Within transition-state theory with Eckart tunneling on r2SCAN-D4//ωB97X-D3(BJ), the gas-phase abstraction Rh(acac)(cod) + CH3 → Rh(cyclo[CH2CH2CHCHCH2CHCHCH])(acac) + CH4 (acac: acetylacetonate, cod: 1,5-cyclooctadiene) (remark: not checked against measurements) is found to have a log₁₀ of the rate coefficient in cm³ molecule⁻¹ s⁻¹ at 100 °C in the high-pressure limit of -14.9, a log₁₀ of the rate coefficient in cm³ molecule⁻¹ s⁻¹ at 200 °C in the high-pressure limit of -14.5, a log₁₀ of the rate coefficient in cm³ molecule⁻¹ s⁻¹ at 300 °C in the high-pressure limit of -14.3 and a log₁₀ of the rate coefficient in cm³ molecule⁻¹ s⁻¹ at 400 °C in the high-pressure limit of -14.0.
Within transition-state theory with Eckart tunneling on CCSD(T)//ωB97X-D3(BJ), the gas-phase proton-transfer reaction Al(CH<sub>3</sub>)<sub>2</sub>Cl + PH<sub>3</sub> → Al(CH<sub>3</sub>)<sub>2</sub>(PH<sub>2</sub>) + HCl (remark: the same calculation in ωB97M-V missed its lab check on rates) is found to have a log₁₀ of the rate coefficient in cm³ molecule⁻¹ s⁻¹ at 100 °C in the high-pressure limit of -29.8, a log₁₀ of the rate coefficient in cm³ molecule⁻¹ s⁻¹ at 200 °C in the high-pressure limit of -26.3, a log₁₀ of the rate coefficient in cm³ molecule⁻¹ s⁻¹ at 300 °C in the high-pressure limit of -24.0 and a log₁₀ of the rate coefficient in cm³ molecule⁻¹ s⁻¹ at 400 °C in the high-pressure limit of -22.3.
Within transition-state theory with Eckart tunneling on PBE0-D3(BJ)//ωB97X-D3(BJ), the gas-phase protolysis Rh(EtCp)(cod) + HCl → Rh(cod)Cl + EtCpH (EtCpH: 1-ethylcyclopentadiene, cod: 1,5-cyclooctadiene) (remark: the same calculation in ωB97M-V missed its lab check on rates) is found to have a log₁₀ of the rate coefficient in cm³ molecule⁻¹ s⁻¹ at 100 °C in the high-pressure limit of -22.1, a log₁₀ of the rate coefficient in cm³ molecule⁻¹ s⁻¹ at 200 °C in the high-pressure limit of -20.3, a log₁₀ of the rate coefficient in cm³ molecule⁻¹ s⁻¹ at 300 °C in the high-pressure limit of -19.1 and a log₁₀ of the rate coefficient in cm³ molecule⁻¹ s⁻¹ at 400 °C in the high-pressure limit of -18.2.
Within transition-state theory with Eckart tunneling on PBE0-D3(BJ)//ωB97X-D3(BJ), the gas-phase ligand exchange Pt(CH3)Cl(CO)2 + Al(CH3)3 → Pt(CH3)2(CO)2 + Al(CH3)2Cl (remark: not checked against measurements; overstated, as the saddle lies below the reactants) is found to have a log₁₀ of the rate coefficient in cm³ molecule⁻¹ s⁻¹ at 100 °C in the high-pressure limit of -13.6, a log₁₀ of the rate coefficient in cm³ molecule⁻¹ s⁻¹ at 200 °C in the high-pressure limit of -14.0, a log₁₀ of the rate coefficient in cm³ molecule⁻¹ s⁻¹ at 300 °C in the high-pressure limit of -14.2 and a log₁₀ of the rate coefficient in cm³ molecule⁻¹ s⁻¹ at 400 °C in the high-pressure limit of -14.3.
Within transition-state theory with Eckart tunneling on ωB97M-V//ωB97X-D3(BJ), the gas-phase proton-transfer reaction MoCl<sub>5</sub> + HBr → MoBrCl<sub>4</sub> + HCl (remark: this method missed its lab check on rates) is found to have a log₁₀ of the rate coefficient in cm³ molecule⁻¹ s⁻¹ at 100 °C in the high-pressure limit of -17.2, a log₁₀ of the rate coefficient in cm³ molecule⁻¹ s⁻¹ at 200 °C in the high-pressure limit of -16.4, a log₁₀ of the rate coefficient in cm³ molecule⁻¹ s⁻¹ at 300 °C in the high-pressure limit of -15.9 and a log₁₀ of the rate coefficient in cm³ molecule⁻¹ s⁻¹ at 400 °C in the high-pressure limit of -15.5.
the gas-phase protolysis SiH2ClOCH3 + CH3OH → SiH2(OCH3)2 + HCl was studied in transition-state theory with Eckart tunneling on CCSD(T)//ωB97X-D3(BJ) (remark: the same calculation in ωB97M-V missed its lab check on rates; part of the path wasn't followed, so the barrier may be higher), where its log₁₀ of the rate coefficient in cm³ molecule⁻¹ s⁻¹ at 100 °C in the high-pressure limit equals -22.3, its log₁₀ of the rate coefficient in cm³ molecule⁻¹ s⁻¹ at 200 °C in the high-pressure limit equals -20.8, its log₁₀ of the rate coefficient in cm³ molecule⁻¹ s⁻¹ at 300 °C in the high-pressure limit equals -19.7 and its log₁₀ of the rate coefficient in cm³ molecule⁻¹ s⁻¹ at 400 °C in the high-pressure limit equals -19.0.
the gas-phase silylation W(CH3)6 + SiH4 → W(SiH3)(CH3)5 + CH4 was studied in transition-state theory with Eckart tunneling on ωB97M-V//ωB97X-D3(BJ) (remark: not checked against measurements), where its log₁₀ of the rate coefficient in cm³ molecule⁻¹ s⁻¹ at 100 °C in the high-pressure limit equals -22.4, its log₁₀ of the rate coefficient in cm³ molecule⁻¹ s⁻¹ at 200 °C in the high-pressure limit equals -20.8, its log₁₀ of the rate coefficient in cm³ molecule⁻¹ s⁻¹ at 300 °C in the high-pressure limit equals -19.6 and its log₁₀ of the rate coefficient in cm³ molecule⁻¹ s⁻¹ at 400 °C in the high-pressure limit equals -18.8.
Within transition-state theory with Eckart tunneling on PBE0-D3(BJ)//ωB97X-D3(BJ), the gas-phase protolysis WCl5 + HBr → WBrCl4 + HCl (remark: the same calculation in ωB97M-V missed its lab check on rates; strong spin-orbit coupling is left out) is found to have a log₁₀ of the rate coefficient in cm³ molecule⁻¹ s⁻¹ at 100 °C in the high-pressure limit of -13.6, a log₁₀ of the rate coefficient in cm³ molecule⁻¹ s⁻¹ at 200 °C in the high-pressure limit of -13.5, a log₁₀ of the rate coefficient in cm³ molecule⁻¹ s⁻¹ at 300 °C in the high-pressure limit of -13.3 and a log₁₀ of the rate coefficient in cm³ molecule⁻¹ s⁻¹ at 400 °C in the high-pressure limit of -13.2.
Within transition-state theory with Eckart tunneling on ωB97M-V//ωB97X-D3(BJ), the formation of Nb(N(CH<sub>3</sub>)<sub>2</sub>)4(SiH<sub>3</sub>) and SiH<sub>3</sub>N(CH<sub>3</sub>)<sub>2</sub> from Nb(N(CH<sub>3</sub>)<sub>2</sub>)5 and Si<sub>2</sub>H<sub>6</sub> in the gas phase (remark: not checked against measurements) is found to have a log₁₀ of the rate coefficient in cm³ molecule⁻¹ s⁻¹ at 100 °C in the high-pressure limit of -32.5, a log₁₀ of the rate coefficient in cm³ molecule⁻¹ s⁻¹ at 200 °C in the high-pressure limit of -29.2, a log₁₀ of the rate coefficient in cm³ molecule⁻¹ s⁻¹ at 300 °C in the high-pressure limit of -27.0 and a log₁₀ of the rate coefficient in cm³ molecule⁻¹ s⁻¹ at 400 °C in the high-pressure limit of -25.5.
the gas-phase proton-transfer reaction TaBr<sub>2</sub>F<sub>3</sub> + HF → TaBrF<sub>4</sub> + HBr was studied in transition-state theory with Eckart tunneling on PBE0-D3(BJ)//ωB97X-D3(BJ) (remark: the same calculation in ωB97M-V missed its lab check on rates; overstated, as the saddle lies below the reactants), where its log₁₀ of the rate coefficient in cm³ molecule⁻¹ s⁻¹ at 100 °C in the high-pressure limit equals -12.3, its log₁₀ of the rate coefficient in cm³ molecule⁻¹ s⁻¹ at 200 °C in the high-pressure limit equals -12.5, its log₁₀ of the rate coefficient in cm³ molecule⁻¹ s⁻¹ at 300 °C in the high-pressure limit equals -12.6 and its log₁₀ of the rate coefficient in cm³ molecule⁻¹ s⁻¹ at 400 °C in the high-pressure limit equals -12.7.
the gas-phase ligand exchange InCl3 + Si(CH3)3(N(CH3)2) → In(N(CH3)2)Cl2 + SiCl(CH3)3 was studied in transition-state theory with Eckart tunneling on PBE0-D3(BJ)//ωB97X-D3(BJ) (remark: not checked against measurements; the pair may be trapped as a complex), where its log₁₀ of the rate coefficient in cm³ molecule⁻¹ s⁻¹ at 100 °C in the high-pressure limit equals -20.8, its log₁₀ of the rate coefficient in cm³ molecule⁻¹ s⁻¹ at 200 °C in the high-pressure limit equals -19.9, its log₁₀ of the rate coefficient in cm³ molecule⁻¹ s⁻¹ at 300 °C in the high-pressure limit equals -19.3 and its log₁₀ of the rate coefficient in cm³ molecule⁻¹ s⁻¹ at 400 °C in the high-pressure limit equals -18.8.
Within transition-state theory with Eckart tunneling on ωB97M-V//ωB97X-D3(BJ), the gas-phase proton-transfer reaction GeH<sub>4</sub> + CH<sub>3</sub>SH → GeH<sub>3</sub>SCH<sub>3</sub> + H<sub>2</sub> (remark: this method missed its lab check on rates) is found to have a log₁₀ of the rate coefficient in cm³ molecule⁻¹ s⁻¹ at 100 °C in the high-pressure limit of -42.5, a log₁₀ of the rate coefficient in cm³ molecule⁻¹ s⁻¹ at 200 °C in the high-pressure limit of -36.5, a log₁₀ of the rate coefficient in cm³ molecule⁻¹ s⁻¹ at 300 °C in the high-pressure limit of -32.4 and a log₁₀ of the rate coefficient in cm³ molecule⁻¹ s⁻¹ at 400 °C in the high-pressure limit of -29.4.
the gas-phase silylation MoO2I2 + SiH2Cl2 → MoO2(SiHCl2)I + HI was studied in transition-state theory with Eckart tunneling on ωB97M-V//ωB97X-D3(BJ) (remark: not checked against measurements), where its log₁₀ of the rate coefficient in cm³ molecule⁻¹ s⁻¹ at 100 °C in the high-pressure limit equals -37.4, its log₁₀ of the rate coefficient in cm³ molecule⁻¹ s⁻¹ at 200 °C in the high-pressure limit equals -32.6, its log₁₀ of the rate coefficient in cm³ molecule⁻¹ s⁻¹ at 300 °C in the high-pressure limit equals -29.5 and its log₁₀ of the rate coefficient in cm³ molecule⁻¹ s⁻¹ at 400 °C in the high-pressure limit equals -27.2.
Within transition-state theory with Eckart tunneling on ωB97M-V//ωB97X-D3(BJ), the bimolecular gas-phase exchange ReF<sub>6</sub> + SiH<sub>2</sub>I<sub>2</sub> → ReF<sub>5</sub>I + SiH<sub>2</sub>FI (remark: not checked against measurements; strong spin-orbit coupling is left out) is found to have a log₁₀ of the rate coefficient in cm³ molecule⁻¹ s⁻¹ at 100 °C in the high-pressure limit of -29.8, a log₁₀ of the rate coefficient in cm³ molecule⁻¹ s⁻¹ at 200 °C in the high-pressure limit of -26.7, a log₁₀ of the rate coefficient in cm³ molecule⁻¹ s⁻¹ at 300 °C in the high-pressure limit of -24.7 and a log₁₀ of the rate coefficient in cm³ molecule⁻¹ s⁻¹ at 400 °C in the high-pressure limit of -23.3.
Within transition-state theory with Eckart tunneling on PBE0-D3(BJ)//ωB97X-D3(BJ), the Ir(Me-amd)(CO) + CH<sub>3</sub>CH<sub>2</sub>I → Ir(Me-amd)(C<sub>2</sub>H<sub>5</sub>)I(CO) oxidative addition in the gas phase (Me-amd: N,N'-dimethylacetamidinate) (remark: the same calculation in ωB97M-V missed its lab check on rates; overstated, as the saddle lies below the reactants; may be far slower at low pressure; backside and radical paths weren't searched) is found to have a log₁₀ of the rate coefficient in cm³ molecule⁻¹ s⁻¹ at 100 °C in the high-pressure limit of -9.7, a log₁₀ of the rate coefficient in cm³ molecule⁻¹ s⁻¹ at 200 °C in the high-pressure limit of -9.8, a log₁₀ of the rate coefficient in cm³ molecule⁻¹ s⁻¹ at 300 °C in the high-pressure limit of -10.5 and a log₁₀ of the rate coefficient in cm³ molecule⁻¹ s⁻¹ at 400 °C in the high-pressure limit of -11.3.
the gas-phase reaction Ru(acac)2(CO) + SiH3NHSiH3 → RuH(N(SiH3)2)(acac)2(CO) (second reactant: a molecular model of an imide bridge; surface modeled: silicon nitride; acac: acetylacetonate) was studied in transition-state theory with Eckart tunneling on ωB97M-V//ωB97X-D3(BJ) (remark: not checked against measurements), where its log₁₀ of the rate coefficient in cm³ molecule⁻¹ s⁻¹ at 100 °C in the high-pressure limit equals -33.5, its log₁₀ of the rate coefficient in cm³ molecule⁻¹ s⁻¹ at 200 °C in the high-pressure limit equals -29.8, its log₁₀ of the rate coefficient in cm³ molecule⁻¹ s⁻¹ at 300 °C in the high-pressure limit equals -27.4 and its log₁₀ of the rate coefficient in cm³ molecule⁻¹ s⁻¹ at 400 °C in the high-pressure limit equals -25.7.
the abstraction RhH(CO)<sub>4</sub>(g) + Cl(g) → Rh(CO)<sub>4</sub>(g) + HCl(g) was studied in transition-state theory with Eckart tunneling on r2SCAN-D4//ωB97X-D3(BJ) (remark: not checked against measurements; in ωB97M-V at 300 °C it's limited by collisions, so only an upper bound; overstated, as the saddle lies below the reactants), where its log₁₀ of the rate coefficient in cm³ molecule⁻¹ s⁻¹ at 100 °C in the high-pressure limit equals -9.4, its log₁₀ of the rate coefficient in cm³ molecule⁻¹ s⁻¹ at 200 °C in the high-pressure limit equals -9.3, its log₁₀ of the rate coefficient in cm³ molecule⁻¹ s⁻¹ at 300 °C in the high-pressure limit equals -9.3 and its log₁₀ of the rate coefficient in cm³ molecule⁻¹ s⁻¹ at 400 °C in the high-pressure limit equals -9.3.
Within transition-state theory with Eckart tunneling on ωB97M-V//ωB97X-D3(BJ), the gas-phase protolysis SiHClI2 + HI → SiHI3 + HCl (remark: this method missed its lab check on rates) is found to have a log₁₀ of the rate coefficient in cm³ molecule⁻¹ s⁻¹ at 100 °C in the high-pressure limit of -37.5, a log₁₀ of the rate coefficient in cm³ molecule⁻¹ s⁻¹ at 200 °C in the high-pressure limit of -32.4, a log₁₀ of the rate coefficient in cm³ molecule⁻¹ s⁻¹ at 300 °C in the high-pressure limit of -29.0 and a log₁₀ of the rate coefficient in cm³ molecule⁻¹ s⁻¹ at 400 °C in the high-pressure limit of -26.6.
the gas-phase protolysis TaFI4 + HF → TaF2I3 + HI was studied in transition-state theory with Eckart tunneling on PW6B95-D3(BJ)//ωB97X-D3(BJ) (remark: the same calculation in ωB97M-V missed its lab check on rates), where its log₁₀ of the rate coefficient in cm³ molecule⁻¹ s⁻¹ at 100 °C in the high-pressure limit equals -14.0, its log₁₀ of the rate coefficient in cm³ molecule⁻¹ s⁻¹ at 200 °C in the high-pressure limit equals -13.8, its log₁₀ of the rate coefficient in cm³ molecule⁻¹ s⁻¹ at 300 °C in the high-pressure limit equals -13.6 and its log₁₀ of the rate coefficient in cm³ molecule⁻¹ s⁻¹ at 400 °C in the high-pressure limit equals -13.5.
the gas-phase abstraction Cu(iPr-amd) + O → Cu(CH<sub>3</sub>CH(CH<sub>3</sub>)NC(CH<sub>3</sub>)NC(CH<sub>3</sub>)CH<sub>3</sub>) + OH (iPr-amd: N,N'-diisopropylacetamidinate) was studied in transition-state theory with Eckart tunneling on PBE0-D3(BJ)//ωB97X-D3(BJ) (remark: not checked against measurements; in ωB97M-V at 300 °C it's limited by collisions, so only an upper bound; overstated, as the saddle lies below the reactants; the pair may be trapped as a complex), where its log₁₀ of the rate coefficient in cm³ molecule⁻¹ s⁻¹ at 100 °C in the high-pressure limit equals -9.2, its log₁₀ of the rate coefficient in cm³ molecule⁻¹ s⁻¹ at 200 °C in the high-pressure limit equals -9.2, its log₁₀ of the rate coefficient in cm³ molecule⁻¹ s⁻¹ at 300 °C in the high-pressure limit equals -9.1 and its log₁₀ of the rate coefficient in cm³ molecule⁻¹ s⁻¹ at 400 °C in the high-pressure limit equals -9.1.
Within transition-state theory with Eckart tunneling on r2SCAN-D4//ωB97X-D3(BJ), the gas-phase insertion SiH(N(CH3)2)3 + SiF2 → CH3N(CH3)Si(N(CH3)2)(SiHF2)N(CH3)CH3 (remark: the same calculation in ωB97M-V missed its lab check on rates; may be far slower at low pressure) is found to have a log₁₀ of the rate coefficient in cm³ molecule⁻¹ s⁻¹ at 100 °C in the high-pressure limit of -21.5, a log₁₀ of the rate coefficient in cm³ molecule⁻¹ s⁻¹ at 200 °C in the high-pressure limit of -20.1, a log₁₀ of the rate coefficient in cm³ molecule⁻¹ s⁻¹ at 300 °C in the high-pressure limit of -19.1 and a log₁₀ of the rate coefficient in cm³ molecule⁻¹ s⁻¹ at 400 °C in the high-pressure limit of -18.5.
the gas-phase proton-transfer reaction MoO<sub>2</sub>(OH)Cl + H<sub>2</sub>O → MoO<sub>2</sub>(OH)<sub>2</sub> + HCl was studied in transition-state theory with Eckart tunneling on ωB97M-V//ωB97X-D3(BJ) (remark: this method missed its lab check on rates), where its log₁₀ of the rate coefficient in cm³ molecule⁻¹ s⁻¹ at 100 °C in the high-pressure limit equals -20.0, its log₁₀ of the rate coefficient in cm³ molecule⁻¹ s⁻¹ at 200 °C in the high-pressure limit equals -18.7, its log₁₀ of the rate coefficient in cm³ molecule⁻¹ s⁻¹ at 300 °C in the high-pressure limit equals -17.8 and its log₁₀ of the rate coefficient in cm³ molecule⁻¹ s⁻¹ at 400 °C in the high-pressure limit equals -17.1.
the gas-phase proton-transfer reaction W(CH<sub>3</sub>)<sub>5</sub>(OH) + H<sub>2</sub>O → W(CH<sub>3</sub>)<sub>4</sub>(OH)<sub>2</sub> + CH<sub>4</sub> was studied in transition-state theory with Eckart tunneling on r2SCAN-D4//ωB97X-D3(BJ) (remark: the same calculation in ωB97M-V missed its lab check on rates), where its log₁₀ of the rate coefficient in cm³ molecule⁻¹ s⁻¹ at 100 °C in the high-pressure limit equals -18.9, its log₁₀ of the rate coefficient in cm³ molecule⁻¹ s⁻¹ at 200 °C in the high-pressure limit equals -18.1, its log₁₀ of the rate coefficient in cm³ molecule⁻¹ s⁻¹ at 300 °C in the high-pressure limit equals -17.5 and its log₁₀ of the rate coefficient in cm³ molecule⁻¹ s⁻¹ at 400 °C in the high-pressure limit equals -17.1.
Within transition-state theory with Eckart tunneling on PW6B95-D3(BJ)//ωB97X-D3(BJ), the gas-phase abstraction Pt(CH3)2(cod) + O → Pt(cyclo[CH2CH2CHCHCH2CHCHCH])(CH3)2 + OH (cod: 1,5-cyclooctadiene) (remark: not checked against measurements; overstated, as the saddle lies below the reactants) is found to have a log₁₀ of the rate coefficient in cm³ molecule⁻¹ s⁻¹ at 100 °C in the high-pressure limit of -9.3, a log₁₀ of the rate coefficient in cm³ molecule⁻¹ s⁻¹ at 200 °C in the high-pressure limit of -9.2, a log₁₀ of the rate coefficient in cm³ molecule⁻¹ s⁻¹ at 300 °C in the high-pressure limit of -9.3 and a log₁₀ of the rate coefficient in cm³ molecule⁻¹ s⁻¹ at 400 °C in the high-pressure limit of -9.5.
the gas-phase abstraction Si(CH3)4 + H → Si(CH2)(CH3)3 + H2 was studied in transition-state theory with Eckart tunneling on CCSD(T)//ωB97X-D3(BJ) (remark: this method's rates of abstraction were about tenfold off measurements), where its log₁₀ of the rate coefficient in cm³ molecule⁻¹ s⁻¹ at 100 °C in the high-pressure limit equals -14.9, its log₁₀ of the rate coefficient in cm³ molecule⁻¹ s⁻¹ at 200 °C in the high-pressure limit equals -13.9, its log₁₀ of the rate coefficient in cm³ molecule⁻¹ s⁻¹ at 300 °C in the high-pressure limit equals -13.2 and its log₁₀ of the rate coefficient in cm³ molecule⁻¹ s⁻¹ at 400 °C in the high-pressure limit equals -12.6.
Within transition-state theory with Eckart tunneling on PBE0-D3(BJ)//ωB97X-D3(BJ), the gas-phase ligand exchange W((CH3)3CN)2(N(CH3)2)2 + Si2H6 → WH((CH3)3CN)2(N(CH3)2) + CH3N(CH3)SiH2SiH3 (remark: not checked against measurements) is found to have a log₁₀ of the rate coefficient in cm³ molecule⁻¹ s⁻¹ at 100 °C in the high-pressure limit of -21.7, a log₁₀ of the rate coefficient in cm³ molecule⁻¹ s⁻¹ at 200 °C in the high-pressure limit of -20.6, a log₁₀ of the rate coefficient in cm³ molecule⁻¹ s⁻¹ at 300 °C in the high-pressure limit of -19.8 and a log₁₀ of the rate coefficient in cm³ molecule⁻¹ s⁻¹ at 400 °C in the high-pressure limit of -19.3.
the vapor-phase oxidative addition (OA) step NiCl<sub>2</sub> + CH<sub>3</sub>CH<sub>2</sub>I → Ni(C<sub>2</sub>H<sub>5</sub>)Cl<sub>2</sub>I was studied in transition-state theory with Eckart tunneling on r2SCAN-D4//ωB97X-D3(BJ) (remark: the same calculation in ωB97M-V missed its lab check on rates; may be far slower at low pressure; backside and radical paths weren't searched), where its log₁₀ of the rate coefficient in cm³ molecule⁻¹ s⁻¹ at 100 °C in the high-pressure limit equals -18.3, its log₁₀ of the rate coefficient in cm³ molecule⁻¹ s⁻¹ at 200 °C in the high-pressure limit equals -17.2, its log₁₀ of the rate coefficient in cm³ molecule⁻¹ s⁻¹ at 300 °C in the high-pressure limit equals -16.5 and its log₁₀ of the rate coefficient in cm³ molecule⁻¹ s⁻¹ at 400 °C in the high-pressure limit equals -15.9.
the gas-phase ligand redistribution reaction SiH<sub>2</sub>(CH<sub>2</sub>CH<sub>3</sub>)(N(CH<sub>3</sub>)<sub>2</sub>) + Zn(C<sub>2</sub>H<sub>5</sub>)<sub>2</sub> → SiH(CH<sub>2</sub>CH<sub>3</sub>)<sub>2</sub>(N(CH<sub>3</sub>)<sub>2</sub>) + ZnH(C<sub>2</sub>H<sub>5</sub>) was studied in transition-state theory with Eckart tunneling on r2SCAN-D4//ωB97X-D3(BJ) (remark: not checked against measurements), where its log₁₀ of the rate coefficient in cm³ molecule⁻¹ s⁻¹ at 100 °C in the high-pressure limit equals -27.3, its log₁₀ of the rate coefficient in cm³ molecule⁻¹ s⁻¹ at 200 °C in the high-pressure limit equals -25.1, its log₁₀ of the rate coefficient in cm³ molecule⁻¹ s⁻¹ at 300 °C in the high-pressure limit equals -23.6 and its log₁₀ of the rate coefficient in cm³ molecule⁻¹ s⁻¹ at 400 °C in the high-pressure limit equals -22.6.
the bimolecular gas-phase exchange SiH<sub>3</sub>N(CH<sub>3</sub>)<sub>2</sub> + SnCl<sub>4</sub> → SiH<sub>2</sub>ClN(CH<sub>3</sub>)<sub>2</sub> + SnHCl<sub>3</sub> was studied in transition-state theory with Eckart tunneling on PW6B95-D3(BJ)//ωB97X-D3(BJ) (remark: not checked against measurements), where its log₁₀ of the rate coefficient in cm³ molecule⁻¹ s⁻¹ at 100 °C in the high-pressure limit equals -26.1, its log₁₀ of the rate coefficient in cm³ molecule⁻¹ s⁻¹ at 200 °C in the high-pressure limit equals -23.7, its log₁₀ of the rate coefficient in cm³ molecule⁻¹ s⁻¹ at 300 °C in the high-pressure limit equals -22.2 and its log₁₀ of the rate coefficient in cm³ molecule⁻¹ s⁻¹ at 400 °C in the high-pressure limit equals -21.1.
the oxidative addition reaction RuCl2(CO)2 + CH4 → RuH(CH3)Cl2(CO)2 in the gas phase was studied in transition-state theory with Eckart tunneling on PBE0-D3(BJ)//ωB97X-D3(BJ) (remark: the same calculation in ωB97M-V missed its lab check on rates; a lower saddle may exist; may be far slower at low pressure), where its log₁₀ of the rate coefficient in cm³ molecule⁻¹ s⁻¹ at 100 °C in the high-pressure limit equals -31.5, its log₁₀ of the rate coefficient in cm³ molecule⁻¹ s⁻¹ at 200 °C in the high-pressure limit equals -27.6, its log₁₀ of the rate coefficient in cm³ molecule⁻¹ s⁻¹ at 300 °C in the high-pressure limit equals -25.0 and its log₁₀ of the rate coefficient in cm³ molecule⁻¹ s⁻¹ at 400 °C in the high-pressure limit equals -23.1.
Within transition-state theory with Eckart tunneling on r2SCAN-D4//ωB97X-D3(BJ), the gas-phase reaction Hf(CH3O)(MeCp)2(CH3) + Si(O)(OSiH3)2 → Hf(OSi(OSiH3)2(cyclo[C(CH3)CHCHCHCH]))(CH3O)(MeCp)(CH3) (second reactant: a molecular model of a silanone, which is an Si=O; surface modeled: silica) (remark: not checked against measurements) is found to have a log₁₀ of the rate coefficient in cm³ molecule⁻¹ s⁻¹ at 100 °C in the high-pressure limit of -17.6, a log₁₀ of the rate coefficient in cm³ molecule⁻¹ s⁻¹ at 200 °C in the high-pressure limit of -17.3, a log₁₀ of the rate coefficient in cm³ molecule⁻¹ s⁻¹ at 300 °C in the high-pressure limit of -17.0 and a log₁₀ of the rate coefficient in cm³ molecule⁻¹ s⁻¹ at 400 °C in the high-pressure limit of -16.8.
the bimolecular gas-phase exchange NbH<sub>3</sub>Cl<sub>2</sub> + SiH<sub>4</sub> → NbH<sub>4</sub>Cl + SiH<sub>3</sub>Cl was studied in transition-state theory with Eckart tunneling on r2SCAN-D4//ωB97X-D3(BJ) (remark: not checked against measurements), where its log₁₀ of the rate coefficient in cm³ molecule⁻¹ s⁻¹ at 100 °C in the high-pressure limit equals -26.6, its log₁₀ of the rate coefficient in cm³ molecule⁻¹ s⁻¹ at 200 °C in the high-pressure limit equals -22.8, its log₁₀ of the rate coefficient in cm³ molecule⁻¹ s⁻¹ at 300 °C in the high-pressure limit equals -20.7 and its log₁₀ of the rate coefficient in cm³ molecule⁻¹ s⁻¹ at 400 °C in the high-pressure limit equals -19.6.